Computed values

r2SCAN gives gallium aluminum nitride (GaAlN$_2$) (R3m, No. 160) (remark: without LO-TO splitting) a highest Γ-point phonon frequency of 726 1/cm.